DFT results

DFT-r2SCAN run on ordered Ta0.2Nb0.8C in Immm, (105) surface finished: vacuum work function = 3.6 eV
DFT-r2SCAN run on LuFe2Si2 in I4/mmm, (001) surface finished: vacuum work function = 2.9 eV
DFT-r2SCAN run on Pd2PtCu in Cmmm, (021) surface finished: vacuum work function = 5.2 eV
DFT-PBEsol run on TiAg3 in P4/nmm, (104) surface finished: vacuum work function = 4.5 eV
r2SCAN+rVV10 run on HfZr2O in Pnna, (001) surface finished: vacuum work function = 3.1 eV
DFT-r2SCAN run on ScHfRh2 in Fm-3m, (211) surface finished: vacuum work function = 3.5 eV
DFT-r2SCAN run on anti-CdI2-type Ta2C, (0001) surface finished: vacuum work function = 5.0 eV
DFT-r2SCAN run on TiOF in P2_1/c, (100) surface finished: vacuum work function = 3.1 eV
r2SCAN+rVV10 run on Ta5W3 in P4/mmm, (104) surface finished: vacuum work function = 5.0 eV
r2SCAN+rVV10 run on marcasite-type OsP2, (101) surface finished: vacuum work function = 5.1 eV
DFT-r2SCAN run on Mg3InN in Pm-3m, (111) surface finished: vacuum work function = 4.1 eV
DFT-r2SCAN run on Cu2Au3 in I4/mmm, (001) surface finished: vacuum work function = 4.9 eV
DFT-PBEsol run on TbDy2Pd in Pnma, (110) surface finished: vacuum work function = 3.4 eV
DFT-r2SCAN run on Zr4Re2N in Fd-3m, (100) surface finished: vacuum work function = 3.4 eV
DFT-r2SCAN run on CaPtZn2 in Cmcm, (170) surface finished: vacuum work function = 3.3 eV
DFT-r2SCAN run on Ru2MoAl in Fm-3m, (331) surface finished: vacuum work function = 4.6 eV
DFT-r2SCAN run on SnVO4 in Cmmm, (021) surface finished: vacuum work function = 4.8 eV
DFT-r2SCAN run on WMo2NiB3 in Cmcm, (113) surface, nonmagnetic calculation finished: vacuum work function = 4.9 eV
DFT-r2SCAN run on WGe2 in P6_222, (10-11) surface finished: vacuum work function = 4.7 eV
DFT-r2SCAN run on Nd2Nb3Si4 in P2_1/c, (110) surface finished: vacuum work function = 2.6 eV
DFT-r2SCAN run on Sc4CoNi2 in I4/mmm, (001) surface finished: vacuum work function = 3.4 eV
DFT-r2SCAN run on Hf3GaN in Cmcm, (010) surface finished: vacuum work function = 4.9 eV
DFT-r2SCAN run on Ca3Ga3Si2 in Cmcm, (010) surface finished: vacuum work function = 3.3 eV
DFT-r2SCAN run on Ta2ReTc in Fm-3m, (211) surface finished: vacuum work function = 4.0 eV